{"compound": "IrAl₃", "space_group": "P6₃/mmc", "method": "r2SCAN meta-GGA", "density [g/cm³]": 7.42, "energy above competing phases [meV/atom]": -15, "cohesive energy [eV/atom]": 5.22, "states at Fermi level [per eV per atom]": 0.22}
{"compound": "MgAsP", "space_group": "Pna2₁", "method": "r2SCAN meta-GGA", "density [g/cm³]": 2.89, "energy above competing phases [meV/atom]": 97, "cohesive energy [eV/atom]": 3.07}